Compound; System; Theory; Remark; Zn 1s binding energy shift in the initial-state approximation, relative to the Zn mean in the pristine film [eV]; ΔEB(Zn 1s, initial state) with respect to the same site in the defect-free cell [eV]
InGaZnO4 with an amorphous structure; "Zn atom (bonded to 3 O; 2.81 Å from the defect) at an O vacancy holding two H (charge +2; as one H on metal and a hydroxyl; the missing O was bonded to 2 Ga and 1 Zn; nearest metals Ga at 2.0 Å, Zn at 2.1 Å, Ga at 2.5 Å, Ga at 3.1 Å and In at 3.4 Å)"; r²SCAN; "not checked against measurements; a learned potential made the glass; without the cell's charged background, about 0.2 eV higher per unit of positive charge; with the core hole its sign may differ"; 0.94; 0.14